Computed values

HSE predicts that monoclinic K4Pb2BiSb3 (space group Cm) has an energy of mixing from K2PbSb2 and K2PbBi2 in the Ibam structure of 0.643 meV/atom.